{"compound": "the reaction Ir(hfac)(CO)2* → Ir(CO)2* + hfac* on Ir(211) precovered with 5.5 CH3 per nm²", "system": "1.82 nm² cell, hfac: hexafluoroacetylacetonate", "method": "harmonic transition-state theory on RPBE//rev-vdW-DF2", "remark": "may be too fast, as any rise to the separated fragments isn't counted", "log10 of the reaction probability per collision from the gas (300 °C, if the layer doesn't block it)": -16.6}
{"compound": "reaction Ru(tmm)(CO)3* → Ru(tmm)(CO)2* + CO* on Ru(10-15) precovered with 2.4 tmm per nm²", "system": "1.69 nm² cell, tmm: trimethylenemethane", "method": "harmonic transition-state theory on r²SCAN+rVV10//rev-vdW-DF2", "remark": "the same calculation in rev-vdW-DF2 missed its lab check on clean surfaces' barriers; may be too fast, as any rise to the separated fragments isn't counted", "log10 of the reaction probability per collision from the gas (300 °C, if the layer doesn't block it)": 0.0}
{"compound": "decomposition of adsorbed Si3H8 to adsorbed SiH3SiH2SiH2 and adsorbed H on silicon-terminated C54 TiSi2(111) with 8.8 preadsorbed bromine atoms per square nanometer", "system": "1.36 nm² surface supercell", "method": "harmonic transition-state theory on rev-vdW-DF2", "remark": "this method missed its lab check on clean surfaces' barriers; the layer has a lower arrangement that the search missed; the surface itself rearranges; counts from the reactant's rearranged layer; the top may be too high, as its layer is in a higher form than the reactant's; the search may have missed a lower arrangement of the layer; may include a further rebuilding of the surface; the layer is metastable", "log10 of the reaction probability per collision from the gas (300 °C, if the layer doesn't block it)": -20.4}
{"compound": "the reaction MoO2(acac)2* → MoO2(acac)* + acac* on Mo(110) precovered with 9.1 NH per nm²", "system": "1.75 nm² cell, acac: acetylacetonate", "method": "harmonic transition-state theory on optB88-vdW//rev-vdW-DF2", "remark": "the same calculation in rev-vdW-DF2 missed its lab check on clean surfaces' barriers; the layer has a lower arrangement that the search missed; the barrier may be too high, as the path starts above the reactants' lowest state; the layer rearranges into a higher form than its reference, and a lower one may exist; any barrier to entering the layer is left out; only an estimate, as no saddle converged; may be too fast, as any rise to the separated fragments isn't counted", "log10 of the reaction probability per collision from the gas (300 °C, if the layer doesn't block it)": 0.0}
{"compound": "reaction Co(tmeda)Cl2* → CoCl2* + tmeda* on Si-terminated CoSi2(111) precovered with 5.4 CH3 per nm²", "system": "1.49 nm² cell, tmeda: tetramethylethylenediamine", "method": "harmonic transition-state theory on rev-vdW-DF2", "remark": "this method missed its lab check on clean surfaces' barriers; the surface itself rearranges; any barrier to entering the layer is left out; DFT didn't follow the whole path; may be too fast, as any rise to the separated fragments isn't counted", "log10 of the reaction probability per collision from the gas (300 °C, if the layer doesn't block it)": 0.0}
{"compound": "reaction Cu(hfac)(cod)* → Cu(cyclo[CCH2CH2CHCHCH2CH2CH])(hfac)* + H* on Al-terminated θ-CuAl2(001) precovered with 13.7 H per nm²", "system": "1.83 nm² cell, cod: 1,5-cyclooctadiene, hfac: hexafluoroacetylacetonate", "method": "harmonic transition-state theory on RPBE//rev-vdW-DF2", "remark": "the barrier may be too high, as the path starts above the reactants' lowest state; the surface itself rearranges; the layer rearranges into a higher form than its reference, and a lower one may exist; may include a further rebuilding of the surface; a lower path, on which other bonds change too, may exist; any barrier to entering the layer is left out; may be too fast, as any rise to the separated fragments isn't counted", "log10 of the reaction probability per collision from the gas (300 °C, if the layer doesn't block it)": -29.8}
{"compound": "Rh(acac)3* → Rh(CH3C(O)CHC(CH2)O)(acac)2* + H* step on rhodium (211) bearing 11.2 adsorbed B atoms per nm²", "system": "1.78 nm² cell, acac: acetylacetonate", "method": "harmonic transition-state theory on r²SCAN+rVV10//rev-vdW-DF2", "remark": "the same calculation in rev-vdW-DF2 missed its lab check on clean surfaces' barriers; the slab's lower magnetic state isn't used; may be too fast, as any rise to the separated fragments isn't counted", "log10 of the reaction probability per collision from the gas (300 °C)": 0.0}
{"compound": "the reaction SiH3N(CH3)2* → N(CH3)2* + SiH3* on Co/Si-terminated CoSi(100) precovered with 4.3 PF3 per nm²", "system": "1.17 nm² cell", "method": "harmonic transition-state theory on rev-vdW-DF2", "remark": "this method missed its lab check on clean surfaces' barriers; only an estimate, as no saddle converged; may be too fast, as any rise to the separated fragments isn't counted", "log10 of the reaction probability per collision from the gas (300 °C, if the layer doesn't block it)": -14.5}
{"compound": "the reaction Si3H8* → SiH3SiH2SiH2* + H* on Ni/Si-terminated NiSi(111) precovered with 1.7 CH2CHCH2 per nm²", "system": "1.16 nm² cell", "method": "harmonic transition-state theory on r²SCAN+rVV10//rev-vdW-DF2", "remark": "the same calculation in rev-vdW-DF2 missed its lab check on clean surfaces' barriers; the saddle has no imaginary mode on a rigid slab; any barrier to entering the layer is left out; the saddle is mainly another motion than the bond's breaking", "log10 of the reaction probability per collision from the gas (300 °C, if the layer doesn't block it)": -0.3}
{"compound": "RuCl2(CO)3* → RuCl(CO)3* + Cl* on H-precovered, Al-terminated RuAl(100) (13.0 H/nm²)", "system": "1.07 nm² surface supercell", "method": "harmonic transition-state theory on optB88-vdW//rev-vdW-DF2", "remark": "the same calculation in rev-vdW-DF2 missed its lab check on clean surfaces' barriers; the layer rearranges into a higher form than its reference, and a lower one may exist; any barrier to entering the layer is left out; may be too fast, as any rise to the separated fragments isn't counted", "log10 of the reaction probability per collision from the gas (300 °C, if the layer doesn't block it)": 0.0}
{"compound": "reaction AlH3(N(CH3)3)* → AlH3* + N(CH3)3* on Al-terminated Al3Ti(110) precovered with 7.1 CH3 per nm²", "system": "1.4 nm² surface supercell", "method": "harmonic transition-state theory on rev-vdW-DF2", "remark": "this method missed its lab check on clean surfaces' barriers; the layer has a lower arrangement that the search missed; the search may have missed a lower arrangement of the layer; the layer is metastable; may be too fast, as any rise to the separated fragments isn't counted", "log10 of the reaction probability per collision from the gas (300 °C, if the layer doesn't block it)": -0.1}
{"compound": "reaction Pt(CH2CHCH2)2* → Pt(CH2CHCH2)* + CH2CHCH2* on Si-terminated PtSi(011) (axes b < a < c) precovered with 15.8 Si per nm²", "system": "1.58 nm² surface supercell", "method": "harmonic transition-state theory on optB88-vdW//rev-vdW-DF2", "remark": "the same calculation in rev-vdW-DF2 missed its lab check on clean surfaces' barriers; the barrier may be far too high, as the path may not begin at the reactant's lowest pose; the surface itself rearranges; the search may have missed a lower arrangement of the layer; may be too fast, as any rise to the separated fragments isn't counted", "log10 of the reaction probability per collision from the gas (300 °C)": 0.0}
{"compound": "reaction Si3H8* → SiH3SiH2* + SiH3* on Si-terminated tetragonal MoSi2(112) precovered with 6.5 Br per nm²", "system": "1.24 nm² surface supercell", "method": "harmonic transition-state theory on optB88-vdW//rev-vdW-DF2", "remark": "the same calculation in rev-vdW-DF2 missed its lab check on clean surfaces' barriers; the layer has a lower arrangement that the search missed; the barrier may be too high, as the path starts above the reactants' lowest state; the surface itself rearranges; the layer rearranges into a higher form than its reference, and a lower one may exist", "log10 of the reaction probability per collision from the gas (300 °C, if the layer doesn't block it)": -17.8}
{"compound": "decomposition of AlH(CH3)2* to Al(CH3)2* + H* over Al/Ir-terminated IrAl(110) in the presence of preadsorbed atomic fluorine (9.8 atoms/nm²)", "system": "1.02 nm² surface supercell", "method": "harmonic transition-state theory on rev-vdW-DF2", "remark": "this method missed its lab check on clean surfaces' barriers; the layer has a lower arrangement that the search missed; the saddle has no imaginary mode on a rigid slab; the surface itself rearranges; the layer rearranges into a higher form than its reference, and a lower one may exist; the search may have missed a lower arrangement of the layer; may include a further rebuilding of the surface", "log10 of the reaction probability per collision from the gas (300 °C, if the layer doesn't block it)": 0.0}
{"compound": "reaction Al(CH3CH(CH2)CH3)3* → Al(CH3CH(CH2)CH3)2* + CH3CH(CH2)CH3* on Al/Sc-terminated Al3Sc(111) precovered with 2.0 (MeCp) per nm²", "system": "2.03 nm² surface supercell", "method": "harmonic transition-state theory on r²SCAN+rVV10//rev-vdW-DF2", "remark": "the same calculation in rev-vdW-DF2 missed its lab check on clean surfaces' barriers; the surface itself rearranges; any barrier to entering the layer is left out; may be too fast, as any rise to the separated fragments isn't counted", "log10 of the reaction probability per collision from the gas (300 °C, if the layer doesn't block it)": -0.1}
{"compound": "SiHCl3* → SiCl3* + H* on Ta-precovered, Si-terminated TaSi2(10-12) (17.7 Ta/nm²)", "system": "1.53 nm² surface supercell", "method": "harmonic transition-state theory on rev-vdW-DF2", "remark": "this method missed its lab check on clean surfaces' barriers; the layer has a lower arrangement that the search missed; the surface itself rearranges; the path may rise further; only an estimate, as no saddle converged; may be too fast, as any rise to the separated fragments isn't counted", "log10 of the reaction probability per collision from the gas (300 °C)": 0.0}
{"compound": "cleavage of C2H2* to 2 CH* on Al/Co-terminated CoAl(110) at 4.4 CO nm⁻² precoverage", "system": "0.91 nm² surface supercell", "method": "harmonic transition-state theory on RPBE//rev-vdW-DF2", "remark": "any barrier to entering the layer is left out", "log10 of the reaction probability per collision from the gas (300 °C, if the layer doesn't block it)": -1.6}
{"compound": "the reaction RhCl(CO)2* → RhCl(CO)* + CO* on Al/Rh-terminated RhAl(110) precovered with 5.9 Cl per nm²", "system": "1.01 nm² cell", "method": "harmonic transition-state theory on rev-vdW-DF2", "remark": "this method missed its lab check on clean surfaces' barriers; may be too fast, as any rise to the separated fragments isn't counted", "log10 of the reaction probability per collision from the gas (300 °C, if the layer doesn't block it)": 0.0}